According to r²SCAN+rVV10, HgZnTe₂ (space group I4̄2d) has a total magnetic moment per atom of 0.00 Bohr magnetons per atom.
At the r²SCAN level, HfNiAu (space group P6̄m2) shows a total magnetic moment per atom of 0.00 Bohr magnetons per atom.
According to r²SCAN, In3AlP4 (space group I-42m) has a total magnetic moment per atom of 0.00 Bohr magnetons per atom.
According to HSE06+D3, GaSeCl (space group Pnnm) has a total magnetic moment per atom of 0.00 Bohr magnetons per atom.
At the r²SCAN level, TbFe₂B₂ (space group I4/mmm) (remark: 4f moments left out; the magnetic order is undecided) shows a total magnetic moment per atom of 0.00 Bohr magnetons per atom.
At the r²SCAN+U level, CaMnF6 (space group R-3) (remark: the magnetic order is undecided) shows a total magnetic moment per atom of 0.38 Bohr magnetons per atom.
According to r²SCAN, IrSbS (space group Pca2₁) has a total magnetic moment per atom of 0.00 Bohr magnetons per atom.
At the r²SCAN+U+rVV10 level, TiGeO3 (space group R-3) shows a total magnetic moment per atom of 0.00 Bohr magnetons per atom.
According to HSEsol, Li₂ZnF₄ (space group Imma) has a total magnetic moment per atom of 0.00 Bohr magnetons per atom.
According to r²SCAN, α-KNO3 (space group Pnma) has a total magnetic moment per atom of 0.00 Bohr magnetons per atom.
According to HSE06, CuMg2InSe4 (space group Pmn21) has a total magnetic moment per atom of 0.00 Bohr magnetons per atom.
At the r²SCAN+rVV10 level, Zr₃SnO₈ (space group I4̄2m) shows a total magnetic moment per atom of 0.00 Bohr magnetons per atom.
At the r²SCAN level, Sm3ZnO (space group Cmcm) (remark: 4f moments left out) shows a total magnetic moment per atom of 0.00 Bohr magnetons per atom.
According to r²SCAN+rVV10, BaAl₂Sb₂O₇ (space group R32) has a total magnetic moment per atom of 0.00 Bohr magnetons per atom.
At the r²SCAN+rVV10 level, FeCo₃Al₂ (space group P4/mmm) shows a total magnetic moment per atom of 0.87 Bohr magnetons per atom.
According to r²SCAN, Pt8Si2B (space group C2/m) has a total magnetic moment per atom of 0.00 Bohr magnetons per atom.
According to r²SCAN, L12 ZrIr₃ has a total magnetic moment per atom of 0.00 Bohr magnetons per atom.
At the optB86b-vdW level, tin ditelluride (SnTe₂) (space group R3̄m) shows a total magnetic moment per atom of 0.00 Bohr magnetons per atom.
According to HSE06, CoMn2O4 (space group I41/amd) has a total magnetic moment per atom of 0.00 Bohr magnetons per atom. Measurements on CoMn2O4 (spinel) find a saturation moment per atom of 0.014 μB (4 K).
According to r²SCAN, Ba3Ti3O6(BO3)2 (space group P31m) has a total magnetic moment per atom of 0.00 Bohr magnetons per atom.
According to r²SCAN, CaCuSn (space group P6₃/mmc) has a total magnetic moment per atom of 0.00 Bohr magnetons per atom.
According to r²SCAN+U, Mg₂Nb₂VO₈ (space group C2/c) has a total magnetic moment per atom of 0.00 Bohr magnetons per atom.
According to r²SCAN, V2Ru3Si (space group P-3m1) has a total magnetic moment per atom of 0.00 Bohr magnetons per atom.
At the r²SCAN level, Li₄Ba₃As₄ (space group Immm) shows a total magnetic moment per atom of 0.00 Bohr magnetons per atom.
According to GGA-PBEsol, LaSnBi (space group Cmcm) has a total magnetic moment per atom of 0.00 Bohr magnetons per atom.
At the r²SCAN level, SnVO₄ (space group Cmmm) shows a total magnetic moment per atom of 0.17 Bohr magnetons per atom.
At the r²SCAN+rVV10 level, Nb₃C₂ (space group C2/m) shows a total magnetic moment per atom of 0.00 Bohr magnetons per atom.
According to HSE06, zircon (ZrSiO₄) has a total magnetic moment per atom of 0.00 Bohr magnetons per atom.
According to r²SCAN, RbCd₄Bi₃ (space group P4/mmm) has a total magnetic moment per atom of 0.00 Bohr magnetons per atom.
At the HSE06+D3 level, Hg₂Ge₂AsP₃ (space group Cmm2) shows a total magnetic moment per atom of 0.00 Bohr magnetons per atom.
According to r²SCAN+rVV10, Tl₂Sb₃Te₆ (space group C2/m) has a total magnetic moment per atom of 0.00 Bohr magnetons per atom.
According to r²SCAN+rVV10, NbFeGe (space group P6̄2m) has a total magnetic moment per atom of 0.00 Bohr magnetons per atom.